Simulation summary

When the gas-phase dissociative ionization e⁻ + CoCp → Co⁺ + Cp + 2 e⁻ is calculated with r2SCAN-D4//ωB97X-D3(BJ) (remark: not checked against measurements), the thermochemical reaction threshold ΔE(0 K) is 10.84 eV.
When lanthanum incorporated on the carbon sublattice (La_C) in 4H-SiC (4H polytype, hexagonal C site, charge state -1, La relaxed off-center, free-carrier scattering neglected, defect concentration 1×10²⁰ cm⁻³) is calculated with r2SCAN + T-matrix and Boltzmann transport (remark: this method missed its lab check on dopants that give free carriers; the defect's scattering is probably a little low), the mode-averaged phonon-defect scattering rate at ν = 2 THz is 3.6 ns⁻¹, the mode-averaged phonon-defect scattering rate at ν = 3 THz is 120 ns⁻¹, the mode-averaged phonon-defect scattering rate at ν = 4 THz is 510 ns⁻¹, the mode-averaged phonon-defect scattering rate at ν = 6 THz is 88 ns⁻¹, the mode-averaged phonon-defect scattering rate at ν = 8 THz is 190 ns⁻¹ and the mode-averaged phonon-defect scattering rate at ν = 12 THz is 200 ns⁻¹.
We ran rev-vdW-DF2//r2SCAN+rVV10 on the reaction MoCl5 → MoCl4* + Cl* at a full inhibitor layer of ethanol (bound by EtOH + OH* → C2H5O* + H2O; 5.4 per nm²), less one molecule per cell, on a-Al2O3 (7.2 OH/nm²) (1.11 nm² of surface per supercell) (remark: not checked against measurements; a surface atom is drawn up, over an unknown barrier; one patch of a glass that a learned potential made; the slab has a lower form) and found that its ΔEr for forming the adsorbed products from the non-interacting reactants is 0.05 eV.
We ran ωB97X-D3(BJ) on gaseous BCl(AsH3) (name: (arsine)chloroboron) (remark: the neutral has a lower form) and found that its Hirshfeld charge of the boron atom is -0.01 e, its Hirshfeld charge of the chlorine atom is 0.00 e and its Hirshfeld charge on the arsine ligand is 0.01 e.
When a slab model of the tetragonal HfO2 (101) surface (P42/nmc, free-standing, 6 cation layers) (indices referred to a 3.6 × 3.6 × 5.2 Å cell, clean surfaces, 2 Nd substituting for Hf and 1 O vacancy per 45 Å² surface cell, dopants in the top cation layer) is calculated with PBEsol on r2SCAN+rVV10 geometries (remark: not checked against measurements; the doped film is only metastable), the solution energy (taking up hexagonal Nd2O3 and giving off monoclinic HfO2) is -1.036 eV per Nd and the vacuum-level offset of the doped film minus that of the undoped film (dopant-side face relative to the opposite face) is -0.33 eV.
We ran RPBE ΔSCF on r2SCAN+rVV10 geometries on a surface Al atom (bonded to 6 Ru and 3 Al, and to Ru of the adsorbate; 0.1 Å above the adsorbate-free surface's top heavy atom) beside intact adsorbed Ru(EtCp)2 on bare RuAl(110) surface (θ = 1.00 nm⁻²) (remark: its lab check passed, but had no case like this; partly dissociated, with a bond stretched by over 18%; its calibration, in a metal, may not carry over; at best metastable, as a reacted form is lower) and found that its EB(Al 2p3/2) (EF = 0, calibrated to one experimental line) is 71.98 eV.
We ran r2SCAN meta-GGA on Lu/Nb co-doped tetragonal ZrO2 (P42/nmc) with 6.25% Lu and 6.25% Nb on the cation sites (cell and ions relaxed to zero stress, single Zr28Lu2Nb2O64 SQS cell) (remark: the same calculation in r2SCAN+rVV10 missed its lab check) and found that its total energy relative to the ferroelectric orthorhombic phase (Pca21) is 19.9 meV per formula unit.
We ran optB88-vdW//rev-vdW-DF2 on the dissociation of SiHN(C(CH3)(NCH3))(CH3)* into Me-amd* and SiH* on Cu(111) (Me-amd: N,N'-dimethylacetamidinate) (remark: not checked against measurements) and found that its ΔE of reaction with adsorbates at infinite separation is 0.35 eV.
When the etch step F2(g) → F (on a further Si and a further Si) + F (on a further Si), with the surface's Si-Si parted (the first reaction of F2 near the C-Si back bond of (*Si)CF3; once the site has reacted with 2 F2; C in place of the reacting Si atom) on F-Si(100) surface (2×1, 1 F on each dimer atom) (simulation box with 1.18 nm² in-plane area) is calculated with transition-state theory on HSE06-D3(BJ)//r2SCAN+rVV10 (remark: r2SCAN+rVV10 missed its lab check on barriers; another bond may react more easily; the saddle may be that of another motion), the log10 of the rate of passage through the TS in s⁻¹ per free site from the gas-phase reactant at 1 Torr and 25 °C is 1.1, the log10 of the rate of passage through the TS in s⁻¹ per free site from the gas-phase reactant at 1 Torr and 250 °C is 2.0 and the log10 of the rate of passage through the TS in s⁻¹ per free site from the gas-phase reactant at 1 Torr and 600 °C is 2.6.
We ran HISS on a V_O–2F complex near the a-SiO2/a-InGaZnO4 interface in model 2 (in the amorphous SiO2, 1.7 Å away from interface 1) (remark: one site in one model; shallow levels aren't counted) and found that its thermodynamically stable charge state for all Fermi levels in the gap of amorphous InGaZnO4 is 0.00 e.
We ran r2SCAN meta-GGA on a Ga dangling bond (backed by two As and one O) near the interface of Al2O3 on cation-terminated In0.5Ga0.5As(001) (0.5 Å into the In0.5Ga0.5As from interface 2, the lower cation-terminated (001) face of In0.5Ga0.5As against Al2O3, total charge +1, reaction: Ga-H → bare Ga + H in a nearby bond) (remark: one path at one site in one model; the bonds that change differ from those named; the products have a lower arrangement; only H's modes are counted, with one too many at the saddle; not checked against measurements) and found that its zero-point vibrational energy (ZPVE) correction to the forward barrier height, with H is 0.002 eV, its zero-point energy correction to the forward activation energy, with deuterium is 0.002 eV, its change in reverse barrier height due to zero-point energy, H case is 0.004 eV, its zero-point contribution to the barrier of the back reaction with deuterium is 0.003 eV, its ΔZPE of reaction for H is -0.001 eV and its zero-point vibrational energy (ZPVE) correction to the energy of reaction, deuterium case is -0.001 eV.
We ran ωB97M-V//ωB97X-D3(BJ) on the gas-phase dissociation SnPhCl3⁺ → SnCl3 + Ph⁺ (remark: not checked against measurements) and found that its ΔE_diss(0 K) is 1.92 eV.